Calculated properties

[MS2] GaSiGe2 (P1, no. 1), ordered P1 structure with 62% unlike-atom pairs (remark: doubtful): near-Fermi-level density of states (DOS, window half-width ≈ 0.4 eV) = 0.329 states/eV per atom